r2SCAN predicts that Ti substituting for Sc in ScRu2 (P63/mmc) (8.33% Ti) has an electronic density of states near the Fermi level (within about 0.4 eV) of 0.961 states/eV per atom.
vdW-DF2 predicts that TiWCS (P-6m2, hexagonal) has an electronic density of states near the Fermi level (within about 0.4 eV) of 0.448 states/eV per atom.
r²SCAN+D3(BJ)-ATM gives D023 Pd3Tl (remark: doubtful) an electronic density of states near the Fermi level (within about 0.4 eV) of 0.377 states/eV per atom.
r2SCAN gives a neutral Cu-on-Ru antisite in RuCuAl4 (R-3m, rhombohedral) (supercell of 24 atoms) an electronic density of states near the Fermi level (within about 0.4 eV) of 0.373 states/eV per atom.
PBE predicts that Si-site Al in tetragonal diplatinum silicide (sublattice concentration 1/8) has an electronic density of states near the Fermi level (within about 0.4 eV) of 0.282 states/eV per atom.
PBE+D3(BJ) predicts that a neutral S-site vacancy in HfTiSSe3 (P3m1, trigonal) (supercell of 24 atoms) has an electronic density of states near the Fermi level (within about 0.4 eV) of 0.409 states/eV per atom.
PBEsol predicts that a neutral Ge-site vacancy (next to 6 Pd and 3 Ti) in TiPdGe (P31m, trigonal) (supercell of 27 atoms) has an electronic density of states near the Fermi level (within about 0.4 eV) of 0.669 states/eV per atom.
PBE+D3(BJ) gives W-site Cr in WVS4 (P-6m2, hexagonal) (sublattice concentration 1/4) an electronic density of states near the Fermi level (within about 0.4 eV) of 0.305 states/eV per atom, a spin polarization P close to the Fermi level of -17.82 %, a net magnetic moment of the simulation cell (spin only) of 2.952 μ_B and a largest local spin magnetic moment μ_spin of 0.689 μ_B.